Calculated properties

crystal  symmetry  case  theory  remark  result
bare Mo(110) surface  -  C atom (in C6H5S; bonded to H and 2 C, and to Mo of the surface; C-C 1.43 to 1.44 Å, C-surface Mo 2.55 Å; one of 2 alike) of reacted PhSH (split into C6H5S (on Mo) and H (on Mo)), areal coverage of 0.89 per square nanometer  r2SCAN ΔSCF on r2SCAN+rVV10 geometries  not checked against measurements; other products may be lower  core-level C 1s binding-energy shift (relative to C bonded to H and 2 C in gaseous PhSH, 1.39 and 1.40 Å from its heavy neighbours, after adding the adsorbate-free surface's work function) -0.97 eV; initial-state part of the C 1s shift (relative to C bonded to H and 2 C in gaseous PhSH, 1.39 and 1.40 Å from its heavy neighbours, after adding the adsorbate-free surface's work function) 1.77 eV; final-state (screening) part of the C 1s shift (relative to C bonded to H and 2 C in gaseous PhSH, 1.39 and 1.40 Å from its heavy neighbours, after adding the adsorbate-free surface's work function) -2.74 eV
α-cristobalite SiO2(101) surface with 4.9 single silanol groups per nm²  -  C atom (in C12H29HfO4; bonded to 3 H and C; one of 8 alike) of reacted Hf(OiPr)4 (turned into C12H29HfO4 (with H from the slab, on O)), areal coverage of 0.61 per square nanometer  r2SCAN ΔSCF on r2SCAN+rVV10 geometries  not checked against measurements; other products may be lower  core-level C 1s binding-energy shift (relative to C bonded to 3 H and C in gaseous Hf(OiPr)4) -0.30 eV; initial-state part of the C 1s shift (relative to C bonded to 3 H and C in gaseous Hf(OiPr)4) 0.25 eV; final-state (screening) part of the C 1s shift (relative to C bonded to 3 H and C in gaseous Hf(OiPr)4) -0.55 eV
clean m-HfO2(-111)  -  C atom (bonded to 3 H and N, and to Hf of the surface) of intact adsorbed HfCp(NMe2)3, areal coverage of 0.76 per square nanometer  HSE06 ΔSCF on r2SCAN+rVV10 geometries  not checked against measurements  XPS C 1s chemical shift referenced to C bonded to 3 H and one N in gaseous tris(dimethylamido)cyclopentadienylhafnium 0.25 eV
Si(100)-(2×1) with the dangling bond of every dimer atom saturated by one H  -  C atom (in C5H6F3O2; bonded to 2 C and O) of reacted trifluoroacetylacetone (enol) (turned into C5H6F3O2 (with H from the slab, on Si)), areal coverage of 0.85 per square nanometer  r2SCAN ΔSCF on r2SCAN+rVV10 geometries  not checked against measurements; other products may be lower  core-level C 1s binding-energy shift (relative to C bonded to O and 2 C in gaseous Htfac, 1.31, 1.38 and 1.48 Å from its heavy neighbours) -2.50 eV; initial-state part of the C 1s shift (relative to C bonded to O and 2 C in gaseous Htfac, 1.31, 1.38 and 1.48 Å from its heavy neighbours) -1.33 eV; final-state (screening) part of the C 1s shift (relative to C bonded to O and 2 C in gaseous Htfac, 1.31, 1.38 and 1.48 Å from its heavy neighbours) -1.17 eV
bare Ru(0001) surface  -  C atom (bonded to 3 H and O) of intact adsorbed SiMe3(OMe), areal coverage of 0.99 per square nanometer  RPBE ΔSCF on r2SCAN+rVV10 geometries  not checked against measurements  core-level C 1s binding-energy shift (relative to C bonded to 3 H and O in gaseous SiMe3(OMe), after adding the adsorbate-free surface's work function) -1.10 eV
bare Cu(111)  -  C atom (bonded to 3 F and C) of intact adsorbed CF3COOH, coverage 1.14 per nm²  r2SCAN ΔSCF on r2SCAN+rVV10 geometries  not checked against measurements; a charge-transfer final state, so the main line may lie higher  C 1s CLS (reference: C bonded to 3 F and C in CF3COOH gas, adsorbate-free surface WF added) -1.80 eV; C 1s binding-energy shift due to final-state screening (relative to C with bonds to 3 F and C in CF3COOH vapour, after adding the adsorbate-free surface's work function) -2.18 eV
4H-SiC  -  silicon-site tantalum (Ta_Si), 4H polytype, charge +1, on the Si site with 4 C at 1.88 to 1.89 Å, atom: C with 3 Si at 1.88 to 1.89 Å and 1 Ta at 2.02 Å, 2.0 Å from the defect  PBEsol ΔSCF on r2SCAN geometries  such values missed their lab check  C 1s binding energy shift with respect to the corresponding site in the pristine bulk 0.29 eV; C 1s BE shift referenced to the mean over C sites in the pristine host 0.27 eV
Ir(111)-(2×2)-O (θ = 1/4, fcc sites)  -  C atom (in CH3; bonded to 3 H, and to O of the surface) of reacted AlMeCl2 (split into AlCl2 (on Ir and O) and CH3 (on O)), areal coverage of 0.98 per square nanometer  PBEsol ΔSCF on r2SCAN+rVV10 geometries  not checked against measurements; other products may be lower  core-level C 1s binding-energy shift (relative to C bonded to 3 H and Al in gaseous AlMeCl2, after adding the adsorbate-free surface's work function) 0.51 eV
CoSi2(111) (bare, Si-Co-Si termination)  -  C atom (bonded to H, N and C, and to Si of the surface) of intact adsorbed pyrrole, areal coverage of 0.91 per square nanometer  RPBE ΔSCF on r2SCAN+rVV10 geometries  not checked against measurements  core-level C 1s binding-energy shift (relative to C bonded to H, N and C in gaseous pyrrole, after adding the adsorbate-free surface's work function) -0.22 eV
diamond-cubic Ge  Fd-3m, No. 227  fluorine–carbon defect pair (F_i–C_Ge), at the measured lattice, charge -1, atom: C with 4 Ge at 2.08 to 2.13 Å and 1 F at 2.67 Å, part of the defect  HSE06 ΔSCF on r2SCAN geometries  such values missed their lab check; one k-point can split like atoms by about 0.3 eV  C 1s BE shift referenced to the carbon-on-germanium defect with charge 0 -0.42 eV